V_Ge near the SiO2/Si0.75Ge0.25(001) interface with Si0.75Ge0.25 coherently strained to Si (Si0.75Ge0.25 side of interface 2, d = 6.1 Å, NN = 1 Ge + 3 Si) was studied in HISS (remark: one site in one model; shallow levels aren't counted; a nearby site is lower; a lower state of another sort isn't counted), where its stable charge with the Fermi level at the VBM of Si0.75Ge0.25 equals 1 e and its stable charge with the Fermi level at the CBM of Si0.75Ge0.25 equals -2 e. Within DFT (r2SCAN), a Si vacancy with added H near the interface of pseudomorphic Si0.75Ge0.25 on Si(001) (3.4 Å into the Si from interface 1) (remark: one site in one model; shallow levels aren't counted) is found to have a stable charge with the Fermi level at the VBM of Si0.75Ge0.25 of 0.00 e and a stable charge with the Fermi level at the CBM of Si0.75Ge0.25 of -1 e.